First-principles data

Q: What does r2SCAN+rVV10 give for tetragonal (P4mm) BaTiO₃(001) sandwiched between short-circuited Au(001) electrodes (17 cation planes thick, ending in BaO, fcc Au strained to fit the film, abrupt single-domain model, at the interface that the polarization points away from) (remark: not checked against measurements)?
A: The areal density of contacts from the film's O to the electrode's Au is 6.4 per nm², the shortest length of contacts from the film's O to the electrode's Au is 2.29 Å, the mean length of contacts from the film's O to the electrode's Au is 2.29 Å, the areal density of contacts from the film's Ba to the electrode's Au is 31.8 per nm², the shortest length of contacts from the film's Ba to the electrode's Au is 3.12 Å and the mean length of contacts from the film's Ba to the electrode's Au is 3.61 Å.

Q: What does r2SCAN+rVV10 give for a short-circuited Au(111)/Hf₀.₅Zr₀.₅O₂(001)/Au(111) capacitor with a polar Pca2_1 film (8 cation planes thick, ordered alloy, fcc Au strained to fit the film, abrupt single-domain model, polarization counted from cubic fluorite, at the interface that the polarization points away from) (remark: not checked against measurements; an electrode reconstructed; the film reconstructed here)?
A: The areal density of contacts from the film's O to the electrode's Au is 6.3 per nm², the shortest length of contacts from the film's O to the electrode's Au is 2.12 Å, the mean length of contacts from the film's O to the electrode's Au is 2.18 Å, the areal density of contacts from the film's Zr to the electrode's Au is 5.0 per nm², the shortest length of contacts from the film's Zr to the electrode's Au is 3.45 Å and the mean length of contacts from the film's Zr to the electrode's Au is 3.61 Å.